Calculated properties

Q: What does r²SCAN give for Al2Cu (C2/m) (+1% biaxial strain in the (001) plane, other dimensions held)?
A: The computed electronic band gap is 0.0 eV.
Experimentally, unstrained Al2Cu (Al2Cu type, I4/mcm) has a band gap of 0 eV (a metal, no gap).